DFT results

LDA run on Ni2CuGa intermetallic (I4/mmm, No. 139) (remark: doubtful: it includes the strain energy of another functional's geometry) finished: E_f = -0.31 eV atom⁻¹
PBEsol run on copper aluminum bismuth oxide Cu2AlBiO6 (R3, No. 146) finished: average volume per atom = 10.7 Å3/atom